First-principles data

* BaLaIr₂Ge₆ in Amm2, lattice fixed to that of BaSrIr₂Ge₆: DFT-HSE06 density of states within about 0.2 eV of the Fermi level 0.253 states/eV per atom
* IrAl in P3m1, lattice fixed to that of NiAl: DFT-PBEsol density of states within about 0.2 eV of the Fermi level 0.538 states/eV per atom, Drude plasma energy (mean over directions) 5.526 eV, Drude plasma energy (in the basal plane) 6.087 eV, Drude plasma energy (along c) 4.184 eV, resistivity times mean free path, ρλ (mean over directions) 9.350 10⁻¹⁶ Ω m², resistivity times mean free path, ρλ (in the basal plane) 7.687 10⁻¹⁶ Ω m²
* TiRuPtCu in Pmmm: DFT-HSE06 density of states within about 0.2 eV of the Fermi level 0.612 states/eV per atom, mean Fermi velocity 3.671 10⁵ m/s
* Ti₃NbCN₃ in P4/mmm, lattice fixed to that of Ti₃HfCN₃: optB88-vdW density of states within about 0.2 eV of the Fermi level 0.426 states/eV per atom
* Zr₂Zn₃Al in Pmm2: DFT-PBEsol density of states within about 0.2 eV of the Fermi level 0.544 states/eV per atom
* Ti₂CSn in R3̄m: DFT-r2SCAN density of states within about 0.2 eV of the Fermi level 0.566 states/eV per atom, mean Fermi velocity 4.163 10⁵ m/s, Drude plasma energy (mean over directions) 4.600 eV, Drude plasma energy (in the basal plane) 5.081 eV, Drude plasma energy (along c) 3.439 eV, resistivity times mean free path, ρλ (mean over directions) 11.86 10⁻¹⁶ Ω m²
* Ti₄CuAl₃ in P3m1: DFT-HSE06 density of states within about 0.2 eV of the Fermi level 0.560 states/eV per atom
* ScAu₅Si in P4/mmm: DFT-PBEsol density of states within about 0.2 eV of the Fermi level 0.467 states/eV per atom
* Sc₂Ru₄BCSi₂ in Amm2: DFT-PBEsol density of states within about 0.2 eV of the Fermi level 0.362 states/eV per atom, shear modulus (Hill average) 61.05 GPa, Young's modulus (Hill average) 167.1 GPa, Poisson's ratio (Hill average) 0.368, longitudinal speed of sound in a polycrystal 6.347 km/s, transverse speed of sound in a polycrystal 2.896 km/s
* Ag₂CuAl in P4mm: DFT-PBEsol density of states within about 0.2 eV of the Fermi level 0.257 states/eV per atom, mean Fermi velocity 9.564 10⁵ m/s, shear modulus (Hill average) 36.75 GPa, Young's modulus (Hill average) 100.4 GPa, elastic constant C11 152.4 GPa, elastic constant C12 109.8 GPa
* MgMoRh₂ in P4/mmm: DFT-HSE06 density of states within about 0.2 eV of the Fermi level 0.469 states/eV per atom
* Zn₂SnPbSb₄ in I4̄, at 6 GPa: optPBE-vdW density of states within about 0.2 eV of the Fermi level 0.077 states/eV per atom